[HSE06 on r2SCAN geometries] amorphous InGaZnO4 (cooled at 270 K/ps), O atom (bonded to 1 In, 1 Ga and 1 Zn; 2.60 Å from the defect) at interstitial H (charge -1; as a hydroxyl; nearest metals Ga at 2.5 Å, Zn at 2.6 Å, Ga at 2.6 Å, In at 2.8 Å and Ga at 3.0 Å) (remark: such values missed their lab check; a learned potential made the glass; metals trap two of the electrons, and in HSE06 such forms are almost never as stable as charge +1; includes a lasting rearrangement of the glass): C_Q(¹⁷O) = 5.18 MHz
[r2SCAN+rVV10] Pd_4 cluster on α-cristobalite SiO2(101) with 4.9 single silanols per nm², most stable cluster geometry obtained, surface reaction not included (remark: this method missed its lab check; may include a change of the surface itself; this method wrongly makes the bulk metal magnetic): excess energy per atom relative to the bulk metal = 2.12 eV